Relaxed structures from a DFT study of interstitial O at the threading mixed (a+c) dislocation in AlN (P63mc)

They can include metastable forms and reference structures, such as a clean host or a free molecule. Learned potentials proposed many of the starting structures, and made any amorphous part.

The defect in the dipole's cell (Al336N336O, charge -1, net moment 1 μB), relaxed in r2SCAN:
673
Lattice="18.421 -18.8895 1.8583 18.7425 18.8895 -2.6399 0 0 9.9566" pbc="T T T"
N 22.9 11.645 -1.529
Al 27.496 7.203 -1.388
N 19.838 11.696 -1.406
N 16.704 11.759 -1.448
Al 25.94 9.834 -1.253
N 21.593 14.37 -1.255
N 15.412 14.543 -1.295
Al 13.473 9.976 -1.185
N 18.537 14.423 -1.21
Al 24.44 7.188 -1.07
Al 26.083 4.551 -1.037
Al 15.097 7.222 -1.014
Al 22.878 9.859 -0.987
Al 24.468 12.508 -1.002
Al 18.252 7.22 -0.888
Al 21.367 7.194 -0.907
Al 16.645 9.934 -0.942
Al 19.786 9.892 -0.882
Al 15.145 12.706 -0.909
N 20.425 17.106 -0.939
N 17.356 17.199 -0.89
Al 27.88 1.981 -0.778
Al 16.824 4.525 -0.807
Al 19.952 4.518 -0.775
Al 23.039 4.507 -0.844
Al 18.314 12.607 -0.766
Al 21.417 12.564 -0.801
Al 31.339 1.293 -0.7
Al 24.832 1.831 -0.689
Al 34.482 1.018 -0.606
Al 18.666 1.824 -0.588
Al 21.753 1.815 -0.615
Al 29.584 -0.554 -0.535
Al 20.125 15.291 -0.539
Al 17.081 15.369 -0.524
Al 26.623 -0.828 -0.434
N 31.849 4.671 -0.278
Al 18.949 18.032 -0.223
Al 9.441 0.453 -0.067
Al 33.388 3.711 -0.069
Al 28.392 -3.515 -0.047
N 7.089 4.401 -0.018
Al 6.558 0.776 0.066
Al 3.502 0.867 0.084
Al 13.168 -3.684 0.242
N 8.816 7.073 0.279
Al 30.224 -6.21 0.407
Al 5.426 3.53 0.394
N 29.047 4.552 0.387
N 10.362 9.865 0.399
N 10.37 4.264 0.469
N 27.451 7.212 0.487
N 8.722 -4.682 0.648
Al 8.618 3.428 0.599
N 11.956 7.116 0.628
N 25.903 9.86 0.63
Al 11.759 -6.385 0.722
Al 7.178 6.191 0.689
N 13.503 9.976 0.732
N 7.174 -7.294 0.809
N 26.074 4.525 0.845
N 24.423 7.189 0.818
Al 30.62 3.679 0.868
Al 29.034 6.329 0.908
N 15.115 7.209 0.899
N 22.857 9.873 0.905
N 24.422 12.547 0.885
Al 10.252 -9.039 0.996
Al 10.273 -3.89 1.014
N 32.793 -1.458 0.998
N 13.67 4.418 0.952
N 23.047 4.494 1.049
Al 10.354 6.121 1.022
N 18.264 7.211 1.016
N 21.366 7.191 0.989
N 16.66 9.933 0.965
N 19.783 9.896 1.017
N 15.168 12.724 1.005
N 31.228 1.826 1.073
N 27.934 1.887 1.113
N 16.844 4.504 1.102
N 19.968 4.505 1.126
Al 27.476 8.971 1.056
N 18.309 12.619 1.139
N 21.389 12.588 1.097
Al 8.744 -6.431 1.219
N 5.839 -4.589 1.186
N 24.853 1.804 1.211
Al 11.921 8.98 1.155
N 29.57 -0.605 1.339
N 34.476 1.128 1.294
N 12.495 1.615 1.325
N 15.595 1.769 1.307
N 18.686 1.805 1.314
N 21.772 1.797 1.286
Al 25.996 6.312 1.321
Al 13.483 11.84 1.309
Al 27.658 3.688 1.4
Al 13.547 6.267 1.401
Al 15.058 9.045 1.444
Al 24.415 8.962 1.384
N 20.105 15.326 1.359
N 17.107 15.376 1.375
Al 32.687 -3.25 1.52
N 7.806 -1.978 1.51
N 20.491 -0.906 1.515
N 23.562 -0.908 1.488
N 26.617 -0.865 1.459
Al 12.152 3.445 1.531
Al 22.932 6.291 1.548
N 4.749 -1.841 1.626
N 11.316 -1.331 1.636
N 14.339 -0.991 1.634
N 17.416 -0.913 1.561
Al 24.624 3.613 1.637
Al 16.703 6.325 1.589
Al 19.835 6.31 1.633
Al 18.216 9.015 1.585
Al 21.335 8.978 1.564
Al 22.922 11.635 1.559
Al 16.695 11.73 1.607
N 22.319 -14.398 1.717
N 19.206 -14.339 1.743
Al 7.397 -3.76 1.745
N 19.203 -3.611 1.741
N 22.27 -3.622 1.703
N 25.336 -3.613 1.735
Al 34.322 -0.688 1.698
Al 15.312 3.59 1.709
Al 21.546 3.606 1.746
Al 19.842 11.674 1.672
N 18.933 18.072 1.671
N 28.356 -3.55 1.816
N 30.932 -3.178 1.823
N 9.413 0.484 1.795
Al 18.441 3.619 1.768
N 33.372 3.83 1.813
Al 21.598 14.346 1.833
N 16.145 -14.269 1.907
N 24.061 -11.757 1.919
N 20.919 -11.695 1.873
N 22.519 -9.037 1.917
N 20.901 -6.323 1.859
N 24.005 -6.342 1.876
N 16.15 -3.631 1.862
Al 23.355 0.909 1.92
Al 26.459 0.966 1.856
Al 29.596 1.219 1.867
Al 18.565 14.387 1.884
Al 15.512 14.47 1.879
Al 18.843 -17.968 1.981
N 17.824 -11.647 1.984
N 25.654 -9.065 2.018
N 19.409 -8.997 1.956
N 17.818 -6.307 1.958
N 27.125 -6.316 2.016
Al 4.422 -3.651 2.004
Al 31.133 -1.322 1.959
N 6.567 0.815 1.955
Al 14.119 0.839 2.006
N 3.52 0.898 1.981
Al 17.183 0.903 1.983
Al 20.265 0.908 1.962
Al 32.933 2.051 2.026
N 16.328 -8.979 2.14
N 13.141 -3.759 2.107
Al 28.213 -1.698 2.121
Al 20.418 17.077 2.14
Al 20.726 -15.299 2.23
N 14.762 -6.342 2.191
Al 18.99 -1.8 2.197
Al 22.063 -1.805 2.16
Al 25.141 -1.783 2.152
Al 11.172 0.523 2.179
Al 17.367 17.153 2.169
Al 17.655 -15.249 2.317
N 14.759 -11.608 2.271
N 30.278 -6.213 2.298
Al 15.93 -1.821 2.28
Al 9.491 -1.491 2.341
Al 6.361 -1.022 2.294
N 5.45 3.566 2.301
Al 22.457 -12.629 2.424
Al 17.711 -4.507 2.448
Al 20.761 -4.514 2.359
Al 23.835 -4.519 2.362
Al 12.892 -1.969 2.4
Al 3.271 -0.923 2.362
Al 19.359 -12.584 2.461
Al 24.071 -9.954 2.536
Al 20.958 -9.914 2.507
N 13.253 -8.978 2.464
Al 19.375 -7.207 2.518
Al 22.46 -7.23 2.472
Al 26.913 -4.474 2.465
N 8.636 3.436 2.491
Al 17.881 -9.884 2.626
Al 25.578 -7.239 2.552
N 11.707 -6.348 2.6
N 7.206 6.21 2.598
Al 16.303 -12.539 2.663
N 11.716 -11.611 2.695
Al 27.21 -9.979 2.715
Al 16.326 -7.206 2.697
Al 14.703 -4.554 2.657
Al 8.195 1.593 2.655
Al 5.116 1.739 2.669
Al 2.033 1.806 2.683
N 30.426 3.825 2.661
Al 28.719 -7.18 2.778
Al 29.998 -4.373 2.76
N 10.147 -3.664 2.782
N 28.934 6.383 2.789
Al 14.826 -9.86 2.895
N 10.199 -9.009 2.875
Al 31.963 4.684 2.875
N 10.409 6.119 2.945
N 27.414 8.975 2.941
Al 13.285 -7.218 3.023
Al 7.091 4.366 3.046
Al 13.281 -12.513 3.062
N 8.689 -6.372 3.097
Al 11.702 -4.562 3.114
N 11.96 8.957 3.072
N 25.926 6.294 3.211
N 13.532 11.811 3.228
Al 11.779 -9.875 3.288
N 27.522 3.647 3.266
N 13.577 6.248 3.312
Al 8.788 7.069 3.342
N 24.37 8.953 3.274
N 32.771 -3.134 3.358
N 12.135 3.452 3.423
N 22.885 6.27 3.444
N 15.083 9.033 3.357
N 22.901 11.645 3.449
Al 10.259 -7.265 3.466
N 24.547 3.575 3.53
Al 29.059 4.648 3.485
N 16.701 6.309 3.496
N 19.809 6.294 3.534
N 18.218 9.012 3.489
N 21.313 8.975 3.46
Al 10.344 9.879 3.466
N 16.718 11.741 3.518
N 7.3 -3.671 3.609
N 34.374 -0.641 3.585
N 15.291 3.567 3.615
N 21.494 3.576 3.645
Al 10.407 4.293 3.551
Al 27.477 7.231 3.591
N 19.843 11.691 3.572
N 31.329 -0.589 3.675
N 18.407 3.593 3.672
Al 11.937 7.128 3.688
Al 25.934 9.844 3.725
N 21.598 14.367 3.727
Al 8.846 -4.639 3.766
N 23.308 0.871 3.821
N 26.414 0.921 3.757
N 29.521 1.231 3.766
Al 13.477 9.965 3.787
N 18.551 14.412 3.787
N 15.476 14.475 3.771
N 18.855 -17.927 3.882
Al 7.226 -7.281 3.904
N 4.366 -3.604 3.894
N 14.093 0.803 3.901
N 17.149 0.869 3.882
N 20.222 0.874 3.863
N 33.002 2.052 3.923
Al 26.069 4.554 3.942
Al 24.434 7.191 3.908
N 28.23 -1.742 4.027
Al 13.646 4.46 4.013
Al 15.099 7.217 3.964
Al 16.651 9.922 4.036
Al 22.877 9.86 3.992
Al 24.467 12.511 3.978
N 20.433 17.098 4.042
N 20.745 -15.268 4.131
N 18.952 -1.833 4.096
N 22.031 -1.837 4.061
N 25.125 -1.817 4.055
Al 32.818 -1.492 4.137
N 11.154 0.553 4.053
Al 23.036 4.507 4.134
Al 18.254 7.216 4.091
Al 21.366 7.193 4.072
Al 19.788 9.889 4.097
Al 15.153 12.644 4.083
N 17.368 17.165 4.078
N 17.667 -15.198 4.209
N 15.89 -1.86 4.175
N 9.434 -1.381 4.241
N 6.309 -0.965 4.195
Al 27.902 1.993 4.173
Al 16.825 4.523 4.172
Al 19.952 4.517 4.204
Al 18.315 12.597 4.214
Al 21.417 12.562 4.178
N 22.47 -12.605 4.326
Al 5.861 -4.613 4.284
N 17.67 -4.533 4.34
N 20.737 -4.536 4.258
N 23.84 -4.54 4.267
N 12.874 -2.024 4.277
N 3.231 -0.876 4.261
Al 31.38 1.212 4.303
Al 24.841 1.83 4.289
N 19.363 -12.557 4.356
N 20.953 -9.903 4.405
N 24.082 -9.947 4.442
N 19.351 -7.213 4.413
N 22.453 -7.236 4.374
N 26.978 -4.488 4.384
Al 29.584 -0.576 4.446
Al 34.522 1.061 4.366
Al 12.497 1.683 4.396
Al 15.58 1.8 4.382
Al 18.668 1.823 4.391
Al 21.757 1.814 4.364
Al 20.125 15.286 4.445
N 16.296 -12.498 4.548
N 17.863 -9.87 4.517
N 25.594 -7.244 4.462
N 14.642 -4.587 4.54
Al 26.643 -0.836 4.543
N 8.148 1.659 4.546
Al 17.071 15.347 4.467
Al 17.362 -16.998 4.603
N 27.237 -9.988 4.63
N 16.285 -7.211 4.584
N 30.108 -4.431 4.633
Al 7.755 -2.052 4.611
Al 17.405 -0.889 4.639
Al 20.48 -0.888 4.594
Al 23.56 -0.887 4.568
N 2.007 1.849 4.581
N 5.083 1.786 4.567
N 28.76 -7.205 4.692
Al 4.727 -1.873 4.704
Al 11.288 -1.213 4.733
Al 14.328 -0.948 4.711
N 31.92 4.728 4.739
Al 18.95 18.021 4.749
Al 19.241 -14.365 4.825
Al 22.339 -14.423 4.792
N 14.794 -9.843 4.779
Al 19.199 -3.594 4.822
Al 22.272 -3.604 4.782
Al 25.371 -3.582 4.818
N 13.252 -12.45 4.94
N 13.228 -7.236 4.906
Al 20.9 -6.31 4.937
Al 24.002 -6.323 4.95
Al 16.154 -3.605 4.948
Al 9.444 0.453 4.91
Al 33.414 3.715 4.911
Al 16.201 -14.296 5
Al 24.056 -11.763 4.989
Al 20.934 -11.704 4.952
Al 19.423 -8.993 5.038
Al 22.517 -9.03 4.993
Al 17.828 -6.293 5.042
N 11.614 -4.638 4.981
Al 28.542 -3.516 4.973
Al 6.563 0.776 5.044
N 7.092 4.404 4.961
Al 17.862 -11.656 5.072
Al 25.641 -9.053 5.089
Al 27.134 -6.283 5.082
Al 3.511 0.868 5.061
N 11.73 -9.872 5.169
Al 16.36 -8.971 5.228
Al 13.169 -3.683 5.219
N 10.198 -7.286 5.345
Al 14.786 -6.322 5.285
N 28.967 4.651 5.34
N 8.82 7.078 5.257
Al 14.822 -11.608 5.358
Al 30.282 -6.142 5.38
Al 5.429 3.532 5.372
N 10.371 4.264 5.447
N 10.376 9.879 5.379
N 27.434 7.242 5.474
Al 13.3 -8.987 5.559
N 8.722 -4.678 5.627
Al 8.619 3.428 5.578
N 11.955 7.113 5.607
N 25.894 9.872 5.61
Al 11.759 -6.38 5.699
Al 30.561 3.905 5.697
Al 7.181 6.194 5.668
N 13.505 9.953 5.71
Al 11.771 -11.624 5.788
N 7.172 -7.288 5.786
N 26.056 4.538 5.824
N 24.413 7.197 5.795
N 13.67 4.416 5.931
Al 29.015 6.395 5.905
N 15.117 7.204 5.879
N 16.661 9.929 5.945
N 22.851 9.879 5.884
N 24.415 12.553 5.866
Al 10.246 -9.029 5.971
Al 10.273 -3.885 5.994
N 32.753 -1.511 6.018
N 23.042 4.496 6.028
Al 10.355 6.12 6.001
N 18.264 7.211 5.995
N 21.363 7.194 5.968
Al 27.467 8.994 6.04
N 19.779 9.902 5.997
N 15.152 12.662 5.987
N 27.932 1.928 6.063
N 16.845 4.503 6.08
N 19.967 4.505 6.105
Al 11.921 8.974 6.134
N 18.289 12.622 6.118
N 21.379 12.592 6.075
Al 8.742 -6.426 6.197
N 5.84 -4.588 6.165
Al 32.513 -3.317 6.194
N 31.423 1.339 6.212
N 24.86 1.806 6.188
N 29.576 -0.612 6.314
N 34.531 1.075 6.27
N 12.495 1.615 6.304
N 15.595 1.769 6.285
N 18.687 1.805 6.293
N 21.776 1.798 6.264
Al 25.984 6.324 6.301
Al 13.49 11.798 6.286
N 20.046 15.324 6.341
N 26.654 -0.868 6.442
Al 27.639 3.722 6.381
Al 13.547 6.265 6.379
Al 15.061 9.038 6.423
Al 24.408 8.969 6.364
N 16.935 15.375 6.355
N 17.366 -16.952 6.5
N 7.807 -1.977 6.489
N 17.419 -0.913 6.539
N 20.498 -0.906 6.494
N 23.577 -0.908 6.467
Al 12.153 3.444 6.51
Al 22.928 6.294 6.528
Al 21.331 8.982 6.543
Al 22.914 11.641 6.539
N 4.753 -1.842 6.605
N 11.317 -1.332 6.615
N 14.34 -0.991 6.612
Al 24.618 3.616 6.616
Al 16.704 6.324 6.568
Al 19.834 6.31 6.612
Al 18.215 9.016 6.565
Al 16.688 11.731 6.598
N 18.89 18.06 6.646
N 22.325 -14.394 6.696
N 19.218 -14.33 6.72
Al 7.396 -3.758 6.725
N 19.211 -3.61 6.719
N 22.293 -3.62 6.682
N 25.404 -3.606 6.718
Al 34.353 -0.741 6.667
Al 15.312 3.59 6.687
Al 18.441 3.618 6.747
Al 21.544 3.606 6.725
Al 19.831 11.685 6.651
Al 15.253 14.468 6.736
N 20.908 -6.32 6.837
N 16.154 -3.63 6.84
Al 31.336 -0.527 6.78
N 9.415 0.484 6.772
Al 26.47 0.973 6.826
N 33.397 3.777 6.78
Al 18.468 14.398 6.849
Al 21.563 14.351 6.81
N 16.16 -14.261 6.886
N 24.065 -11.752 6.897
N 20.924 -11.691 6.851
N 19.414 -8.994 6.935
N 22.525 -9.031 6.896
N 17.823 -6.304 6.936
N 24.021 -6.336 6.854
N 28.599 -3.529 6.893
N 6.57 0.814 6.934
Al 20.267 0.907 6.94
Al 23.361 0.909 6.897
Al 29.556 1.319 6.851
Al 18.858 -17.96 6.955
N 17.83 -11.642 6.963
N 25.663 -9.055 6.998
N 27.162 -6.302 6.991
Al 4.421 -3.65 6.985
Al 14.119 0.839 6.985
N 3.527 0.895 6.96
Al 17.184 0.903 6.961
Al 33.032 2 7.024
N 16.335 -8.972 7.117
N 13.142 -3.758 7.085
Al 22.073 -1.803 7.137
Al 25.165 -1.776 7.129
Al 28.276 -1.673 7.123
Al 20.39 17.078 7.116
Al 20.733 -15.296 7.208
N 14.774 -11.587 7.244
N 14.765 -6.339 7.169
Al 18.995 -1.8 7.175
Al 11.173 0.523 7.157
Al 17.316 17.145 7.163
Al 17.672 -15.235 7.298
N 30.356 -6.186 7.313
Al 20.774 -4.511 7.336
Al 23.872 -4.512 7.335
Al 15.932 -1.821 7.258
Al 9.49 -1.488 7.32
Al 6.361 -1.021 7.273
Al 3.272 -0.925 7.341
N 5.452 3.565 7.279
Al 19.366 -12.579 7.44
Al 22.461 -12.626 7.402
N 13.258 -8.972 7.443
Al 22.47 -7.224 7.449
Al 17.716 -4.505 7.426
Al 27.016 -4.457 7.427
Al 12.893 -1.969 7.378
Al 20.962 -9.91 7.485
Al 24.077 -9.948 7.513
Al 19.38 -7.203 7.496
Al 25.598 -7.223 7.526
N 8.638 3.436 7.471
N 30.434 3.677 7.468
Al 16.309 -12.532 7.639
Al 17.886 -9.88 7.604
N 11.707 -6.345 7.578
Al 14.705 -4.553 7.635
Al 8.197 1.593 7.634
Al 5.118 1.738 7.648
N 7.205 6.209 7.576
N 11.719 -11.597 7.671
Al 27.218 -9.97 7.69
Al 16.33 -7.201 7.676
Al 28.749 -7.155 7.744
Al 2.039 1.802 7.661
Al 30.265 -4.346 7.811
N 10.145 -3.663 7.763
Al 31.959 4.596 7.818
N 28.965 6.325 7.785
Al 14.835 -9.847 7.875
N 10.196 -9.001 7.853
N 10.409 6.12 7.924
N 27.423 8.959 7.923
Al 13.287 -7.212 8.001
N 32.083 -3.523 7.993
Al 7.091 4.365 8.024
Al 13.304 -12.456 8.055
N 8.686 -6.369 8.076
Al 11.701 -4.56 8.093
N 11.957 8.962 8.053
N 27.541 3.643 8.248
N 25.931 6.29 8.186
N 13.503 11.84 8.206
Al 11.78 -9.86 8.264
N 13.577 6.25 8.29
Al 8.786 7.066 8.319
N 15.077 9.043 8.335
N 24.371 8.951 8.253
Al 10.258 -7.259 8.445
N 12.136 3.453 8.402
N 22.887 6.271 8.423
N 21.312 8.977 8.439
Al 10.331 9.869 8.443
N 34.276 -0.736 8.542
N 24.552 3.577 8.509
Al 10.407 4.293 8.53
Al 29.137 4.559 8.48
N 16.699 6.312 8.474
N 19.809 6.296 8.513
N 18.213 9.019 8.469
N 7.291 -3.669 8.59
N 31.312 -0.539 8.647
N 15.291 3.568 8.594
N 21.495 3.577 8.624
Al 8.84 -4.635 8.745
N 26.398 0.922 8.73
N 29.468 1.222 8.715
N 18.407 3.594 8.651
Al 11.937 7.13 8.667
N 20.219 0.874 8.841
N 23.302 0.872 8.798
N 18.873 -17.938 8.858
Al 7.22 -7.272 8.885
N 4.343 -3.602 8.875
N 14.092 0.803 8.88
N 17.147 0.869 8.86
N 33.018 2.041 8.892
N 22.025 -1.838 9.037
N 25.115 -1.817 9.03
N 28.223 -1.739 9.027
N 11.153 0.553 9.032
Al 13.646 4.462 8.991
N 20.749 -15.271 9.11
N 18.949 -1.834 9.073
Al 32.68 -1.573 9.108
N 17.677 -15.211 9.191
N 20.729 -4.538 9.233
N 23.817 -4.544 9.236
N 15.888 -1.861 9.154
N 9.43 -1.379 9.219
N 6.3 -0.965 9.175
N 3.212 -0.878 9.239
N 19.362 -12.561 9.335
N 22.469 -12.606 9.304
Al 5.846 -4.608 9.264
N 17.666 -4.536 9.318
N 26.912 -4.506 9.32
N 12.872 -2.026 9.256
N 20.95 -9.906 9.383
N 24.078 -9.949 9.419
N 25.58 -7.25 9.436
N 19.347 -7.216 9.391
N 22.447 -7.239 9.351
Al 12.496 1.682 9.374
Al 15.579 1.8 9.36
N 16.292 -12.511 9.524
N 17.86 -9.875 9.495
N 14.64 -4.59 9.519
O 29.807 -4.581 9.529
Al 23.552 -0.886 9.545
N 8.145 1.658 9.524
N 5.077 1.785 9.546
Al 17.386 -17.016 9.585
N 27.232 -9.991 9.604
N 16.282 -7.218 9.564
Al 7.75 -2.049 9.589
Al 17.403 -0.89 9.617
Al 20.476 -0.888 9.572
N 1.995 1.843 9.56
N 28.733 -7.214 9.661
Al 4.714 -1.871 9.683
Al 11.286 -1.213 9.711
Al 14.326 -0.949 9.689
Al 19.245 -14.369 9.806
Al 22.34 -14.425 9.771
N 14.79 -9.862 9.76
Al 19.194 -3.595 9.8
Al 22.259 -3.605 9.758
Al 25.333 -3.588 9.787
N 13.249 -12.499 9.926
Al 20.932 -11.706 9.931
N 13.227 -7.243 9.884
Al 20.895 -6.311 9.915
Al 23.991 -6.325 9.926
Al 16.151 -3.607 9.927
Al 16.206 -14.311 9.979
Al 24.055 -11.765 9.967
Al 17.857 -11.662 10.049
Al 19.419 -8.996 10.017
Al 22.514 -9.032 9.97
Al 17.825 -6.297 10.021
N 11.615 -4.643 9.959
N 11.732 -9.891 10.145
Al 25.635 -9.057 10.065
Al 27.103 -6.289 10.058
Al 16.355 -8.98 10.209
Al 14.816 -11.633 10.347
N 10.2 -7.294 10.324
Al 14.784 -6.325 10.265
Al 13.299 -8.996 10.538
Al 11.784 -11.644 10.778
N 17.34 -16.984 11.48
